Calculated properties

Calculations on TiSiO₄(010) (Cmmm) (film thickness 15.6 Å) with PBE+U yield an ionization energy of 7.34 eV. Calculations on a 2D sheet of BiAsSeTe₂ (R3m) (2-layer slab) with r²SCAN (remark: doubtful) yield an ionization energy of 4.92 eV. Calculations on YScInN₃(010) (Imm2) (film thickness 4.7 Å) with GGA-PBE yield an ionization energy of 3.84 eV. Calculations on Li₄CdP₂(112̄0) (R3̄m) (film thickness 10.9 Å) with GGA-PBE yield an ionization energy of 4.26 eV. Calculations on cubic Cs₂SnBr₆(111) (film thickness 12.5 Å) with vdW-DF-cx yield an ionization energy of 6.03 eV. Calculations on the (11-20) surface of CdZnS2 (R3m) (9.9 Å film) with GGA-PBE yield an ionization energy of 5.95 eV. Calculations on NaBiF₄(112̄0) (R3̄m) (film thickness 6.0 Å) with rSCAN yield an ionization energy of 6.48 eV. In the lab, SnO2 (P42/mnm) shows an ionisation energy of 8.6 eV. With HSE06@PBE, we obtain for anatase-type SnO₂(110) (film thickness 4.3 Å) an ionization energy of 7.75 eV. Calculations on orthorhombic InS(001) (Pnnm) (film thickness 7.9 Å) with GGA-PBEsol yield an ionization energy of 5.56 eV. Calculations on AlGa₂N₃(100) (Imm2) (film thickness 6.3 Å) with GGA-PBEsol yield an ionization energy of 5.83 eV. Calculations on the (11-20) surface of w-BN (P63mc) (5.1 Å film) with HSE06@PBE yield an ionization energy of 7.46 eV. Calculations on a 2D sheet of SnSO₄ with GGA-PBE yield an ionization energy of 7.66 eV. With r²SCAN, we obtain for a 2D sheet of Sn₃SSe₃Te₂ (remark: doubtful) an ionization energy of 5.79 eV. Calculations on a 2D sheet of ScSnSbTe₄ (R3m) (1 ML) with LAK (remark: doubtful) yield an ionization energy of 4.31 eV. Calculations on HCdOCl(112̄0) (P6₃mc) (film thickness 5.5 Å) with r²SCAN yield an ionization energy of 7.62 eV. Calculations on the (001) surface plane of strontianite (SrCO₃) (film thickness 8.5 Å) with GGA-PBE yield an ionization energy of 4.47 eV.